First-principles data

RhSn$_{2}$ in Cmce, No. 64 (r2SCAN-relaxed structure, b < c < a) was studied in LAK + Boltzmann transport with a constant mean free path (remark: the same calculation in r2SCAN missed its lab check; so anisotropic that a polycrystal's value can lie far from the mean), where its ordinary weak-field Hall coefficient at 295 K (negative if electron-like) (field along a) equals -2.34 ×10⁻¹⁰ m³/C, its ordinary weak-field Hall coefficient at 295 K (negative if electron-like) (field along b) equals 10.2 ×10⁻¹⁰ m³/C, its ordinary weak-field Hall coefficient at 295 K (negative if electron-like) (field along c) equals 6.33 ×10⁻¹⁰ m³/C and its ordinary weak-field Hall coefficient at 295 K (negative if electron-like) (averaged over directions) equals 4.72 ×10⁻¹⁰ m³/C. the gas-phase dissociative ionization e⁻ + FSO3H → SO2(OH)⁺ + F + 2 e⁻ (parent molecule: fluorosulfonic acid) was studied in CCSD(T)//ωB97X-D3(BJ) (remark: not checked against measurements), where its thermochemical threshold energy at 0 K equals 14.08 eV. Within RPBE on r2SCAN+rVV10 geometries, a shorted capacitor of polar (Pca21) Hf0.5Zr0.5O2 (111) between Ru(0001) electrodes (6 cation planes thick, ordered alloy, hcp Ru strained to fit the film, abrupt single-domain model, polarization counted from cubic fluorite, with 1/2 H added for each outermost cation at its top interface) (remark: not checked against measurements) is found to have a difference between the polarities in the two interfaces' mean electron barrier (polarized up minus down) of -0.07 eV and an energy difference between the polarities (polarized up minus down) of -0.18 J/m². Within DFT-LDA, perovskite SrTiO$_{3}$ with 1 Sr replaced by Ba in a supercell of 4 formula units ((001)-oriented film under +1% biaxial strain, space group Pm) (remark: not checked against measurements; for one orientation of the dopants) is found to have a strain energy relative to the stress-free cell of 9.8 meV per formula unit and a mean in-plane stress (positive if tensile) of 2.6 GPa. A K–C defect pair (K$_{i}$–C$_{O}$) in alpha-quartz O$_{2}$Si (charge 0, C1 symmetry, atom: the defect's C, with 3 Si as neighbours) was studied in DFT (r2SCAN), where its single-atom (Einstein) wavenumber (stiffest axis, with all other atoms held) equals 910 cm-1, its single-atom (Einstein) wavenumber (middle axis, with all other atoms held) equals 820 cm-1 and its single-atom (Einstein) wavenumber (softest axis, with all other atoms held) equals 445 cm-1. Within RPA@PBEsol//r2SCAN+rVV10, AlMe3 adsorbed on amorphous Si3N4 with 4.3 NH2 and 4.3 NH per nm² (adsorbed as the whole molecule, 0.86 per square nanometre) (remark: not checked against measurements; one small patch, and a learned potential made the glass; counts from the monomer, though the vapour can be largely dimers; the surface is metastable, as it has a lower form) is found to have an adsorption energy (negative if bound) of -1.40 eV. the reaction AlH(CH3)2* + TiI4* → AlH(CH3)2I* + TiI3* on Al-terminated γ-TiAl(110) was studied in harmonic transition-state theory on optB88-vdW//rev-vdW-DF2 (remark: the same calculation in rev-vdW-DF2 missed its lab check on barriers; an adsorbate has partly split; close to its periodic image, so may depend on the cell's size; only an estimate, as no saddle converged), where its log10 of the backward rate constant in s⁻¹ (300 °C, per site at unit coverages) equals 2.5. Within r2SCAN+rVV10, Be/Si co-doped rocksalt AlN with 12.5% Be and 12.5% Si on the cation sites (σ = 0, single SQS configuration, Al$_{36}$Be$_{6}$Si$_{6}$N$_{48}$) is found to have a volume per cation site of 15.90 Å³. An O atom (bonded to 3 In and 1 Ga; 3.02 Å from the defect) at interstitial H (charge +1; as a hydroxyl; nearest metals In at 2.6 Å, Ga at 2.6 Å, In at 2.7 Å, Ga at 2.7 Å and Ga at 3.0 Å) in amorphous In-Ga-Zn-O (In:Ga:Zn = 2:2:1) was studied in DFT (r2SCAN) (remark: not checked against measurements; a learned potential made the glass; without the cell's charged background, about 0.2 eV higher per unit of positive charge; with the core hole its sign may differ), where its initial-state O 1s binding-energy shift (relative to its element's mean in the defect-free film) equals 0.93 eV and its initial-state O 1s binding-energy shift (relative to the same atom without the defect) equals 0.14 eV. Within LAK ΔSCF on r2SCAN geometries, an In atom (neighbours O at 2.07, 2.07, 2.12, 2.13 and 2.37 Å; nearest metal Ga at 3.06 Å) in non-crystalline In-Ga oxide of metal composition In:Ga = 1:5 (pristine structure from quench run 1) (remark: not checked against measurements; a learned potential made the glass) is found to have a core-level In 3d binding-energy shift (relative to its element's mean in the defect-free film) of 0.31 eV. Within ωB97M(2)//PBE0-D3(BJ), the gas-phase reaction W(iPr)Cl5 → WCl5 + iPr (remark: spin-orbit coupling is treated only roughly) is found to have a bond dissociation enthalpy at 298 K of 94.5 kJ/mol. A surface O atom (bonded to H and 2 Al, and to Al of the adsorbate; donating 2 H bonds to O; 0.1 Å above the adsorbate-free surface's top heavy atom) beside the adsorbed product of the step O-AlMe2* + O3 → O-AlMe(OOOMe)* (earlier: AlMe3 monomer binds at O-H and loses Me as CH4) on hydroxyl-covered (0001) face of alpha-Al$_{2}$O$_{3}$ bearing 15.3 bridged OH groups per square nanometre (adsorbed at an areal density of 0.73/nm²) was studied in r2SCAN+rVV10 (remark: the product may have lower forms), where its bond length O-H equals 0.99 Å, its shortest bond length O-Al equals 1.86 Å, its longest bond length O-Al equals 2.19 Å, its bond length O-Al (to the adsorbate) equals 1.90 Å and its shortest hydrogen-bond length from H to its acceptor (donated to O) equals 1.96 Å. Within DFT (r2SCAN), an O atom (bonded to 2 Ga and 1 Zn; to 2 Ga and 2 Zn without the defect; 2.90 Å from the defect) at an O vacancy (charge +2; the missing O was bonded to 2 Ga and 1 Zn; nearest metals Ga at 2.3 Å, Ga at 2.8 Å, Zn at 3.4 Å and In at 4.0 Å) in InGaZnO$_{4}$ in a low-density amorphous state at 5.24 g/cm³ (remark: not checked against measurements; a learned potential made the glass; without the cell's charged background, about 0.2 eV higher per unit of positive charge; with the core hole its sign may differ) is found to have an initial-state O 1s binding-energy shift (relative to its element's mean in the defect-free film) of 0.43 eV and an initial-state O 1s binding-energy shift (relative to the same atom without the defect) of 0.08 eV. A Ga-on-Mo substitution (GaMo) in MoSi$_{2}$ in I4/mmm, No. 139 was studied in LAK + defect scattering theory (remark: not checked against measurements; only the initial slope, as a whole at.% may add far less; may not be converged with the cell's size), where its residual resistivity in the dilute limit (averaged over directions) equals 254 μΩ cm per at.%. Within r2SCAN on HSE06 geometries, a Ge-on-Si substitution (GeSi) in sinoite (N$_{2}$OSi$_{2}$) (charge -1, spin 1/2, about C1 symmetry, nucleus: Si with 1 O at 1.64 Å and 3 N at 1.67 to 1.73 Å, 3.01 Å from the atom with the most spin) (remark: this charge is never the stable one) is found to have a net spin on the atom (in its Voronoi cell) of 0.008 electrons. Within hybrid DFT (HSE06), a B-on-In substitution (BIn) in bixbyite In$_{2}$O$_{3}$ (24d site, 6-fold O coordination, mean distance 2.19 Å) (remark: a further charge may be stable) is found to have a lowest stable charge of 0.00 e.